a-SiO2 (4.1 OH/nm²), C atom (bonded to 2 H, N and C; C-N 1.50 Å, C-C 1.52 Å) of intact adsorbed Hf(NEtMe)4, adsorbed at an areal density of 0.69/nm²
functional: r²SCAN+rVV10
remark: one small patch, and a learned potential made the glass; the surface is metastable, as it has a lower form; at best metastable, as a reacted form is lower
shortest C-H bond distance: 1.09 Å
maximum bond distance r_max(C–H): 1.10 Å
height h above the top non-H atom of the adsorbate-free slab: 1.2 Å